DFT results

transition-state theory on optB88-vdW//r²SCAN+rVV10 gives MoCl5 adsorbed on a full inhibitor layer of butylsilane (bound by SiH3(nBu) + H* → SiC4H11* + H2; 2.7 per nm²) on amorphous Al$_2$O$_3$ with 7.2 OH/nm² (surface cell area 1.11 nm², p = 10 Pa) (remark: not checked against measurements; one patch of a glass that a learned potential made; the slab has a lower form; with estimated vibrations) a base-10 logarithm of the equilibrium fractional coverage of the intact adsorbate at 400 °C, without reactions of -6.6. transition-state theory on r²SCAN+rVV10 gives bis(acetylacetonato)dioxomolybdenum adsorbed on a full inhibitor layer of acetylacetone (enol) (bound by Hacac → C5H7O2* + ½ H2; 3.3 per nm²) on Mo (110), bare (surface cell area 1.54 nm², p = 10 Pa) (remark: not checked against measurements; with estimated vibrations) a base-10 logarithm of the equilibrium fractional coverage of the intact adsorbate at 250 °C, without reactions of -7.0. transition-state theory on HSE06-D3(BJ)//r²SCAN+rVV10 gives H2 adsorbed on a full inhibitor layer of trichloro(propyl)silane (bound by Si(nPr)Cl3 + H* → SiC3H7Cl2* + HCl; 2.6 per nm²) on non-crystalline Si$_3$N$_4$ with 4.3 surface NH$_2$ and 4.3 surface NH per square nanometer (surface cell area 1.16 nm², p = 10 Pa) (remark: r2SCAN+rVV10 missed its lab check on layers' densities and losses; one patch of a glass that a learned potential made; the slab has a lower form) a base-10 logarithm of the equilibrium fractional coverage of the intact adsorbate at 250 °C, without reactions of -7.7. transition-state theory on ωB97M-V//r²SCAN+rVV10 predicts that (cyclopentadienyl)trimethoxohafnium adsorbed on a full inhibitor layer of bis(dimethylamino)dimethylsilane (bound by SiMe2(NMe2)2 + H* → SiC4H12N* + C2H7N; 2.1 per nm²) on amorphous SiO2 with 4.1 OH per nm² (1.45 nm² cell, gas at 10 Pa) (remark: not checked against measurements; one patch of a glass that a learned potential made; the slab has a lower form; with estimated vibrations) has a base-10 logarithm of the equilibrium fractional coverage of the intact adsorbate at 250 °C, without reactions of -6.4. transition-state theory on rev-vdW-DF2//r²SCAN+rVV10 predicts that bis(tert-butylimido)bis(dimethylamido)molybdenum adsorbed on a full inhibitor layer of aniline (bound by aniline → C6H6N* + ½ H2; 2.0 per nm²) on W (110), bare (surface cell area 1.48 nm², p = 10 Pa) (remark: not checked against measurements; with estimated vibrations) has a base-10 logarithm of the equilibrium fractional coverage of the intact adsorbate at 250 °C, without reactions of -7.5. transition-state theory on optB88-vdW//r²SCAN+rVV10 predicts that tricarbonyl(trimethylenemethane)ruthenium adsorbed on a full inhibitor layer of 1,2,4-triazole (bound by triazole → C2H2N3* + ½ H2; 5.6 per nm²) on bare TiN(100) (1.78 nm² cell, gas at 10 Pa) (remark: not checked against measurements; with estimated vibrations) has a base-10 logarithm of the equilibrium fractional coverage of the intact adsorbate at 250 °C, without reactions of -7.3. transition-state theory on rev-vdW-DF2//r²SCAN+rVV10 predicts that 1-hexyne adsorbed on Cu (111), bare (surface cell area 0.88 nm², p = 10 Pa) (remark: this method missed its lab check on desorption) has a base-10 logarithm of the equilibrium fractional coverage of the intact adsorbate at 250 °C, without reactions of -0.3. transition-state theory on r²SCAN+rVV10 predicts that MoOCl4 adsorbed on Cu$_2$O(100) with 5.6×10¹⁴ cm⁻² bridging OH (copper native oxide model) (surface cell area 1.43 nm², p = 10 Pa) (remark: not checked against measurements; an electron probably moves on adsorption) has a base-10 logarithm of the equilibrium fractional coverage of the intact adsorbate at 250 °C, without reactions of 0.0. transition-state theory on r²SCAN+rVV10 gives isopropoxodimethylaluminium adsorbed on bare Co(0001) (0.84 nm² cell, gas at 10 Pa) a base-10 logarithm of the equilibrium fractional coverage of the intact adsorbate at 250 °C, without reactions of 0.0. transition-state theory on r²SCAN+rVV10 gives (ethylcyclopentadienyl)(pyrrolyl)ruthenium adsorbed on a full inhibitor layer of bis(dimethylamino)dimethylsilane (bound by SiMe2(NMe2)2 → SiC6H17N2* + ½ H2; 1.9 per nm²), less one molecule per cell, on Ru (0001), bare (surface cell area 1.57 nm², p = 10 Pa) (remark: not checked against measurements; with estimated vibrations) a base-10 logarithm of the equilibrium fractional coverage of the intact adsorbate at 250 °C, without reactions of 0.0. transition-state theory on HSE06-D3(BJ)//r²SCAN+rVV10 gives tetrakis(dimethylamido)hafnium adsorbed on a full inhibitor layer of methoxytrimethylsilane (bound by SiMe3(OMe) + H* → SiC3H9* + CH4O; 2.5 per nm²) on amorphous HfO2 with 6.7 OH per nm² (1.19 nm² cell, gas at 10 Pa) (remark: not checked against measurements; one patch of a glass that a learned potential made; with estimated vibrations) a base-10 logarithm of the equilibrium fractional coverage of the intact adsorbate at 250 °C, without reactions of -6.3. transition-state theory on optB88-vdW//r²SCAN+rVV10 predicts that pyridine adsorbed on disordered RuO2 layer on Ru(0001), with 3.8 OH per nm² (a model of ruthenium's native oxide) (1.57 nm² cell, gas at 10 Pa) (remark: not checked against measurements; includes a rearrangement of the surface; its electronic state is in doubt; one patch of a glass that a learned potential made) has a base-10 logarithm of the equilibrium fractional coverage of the intact adsorbate at 250 °C, without reactions of -0.2.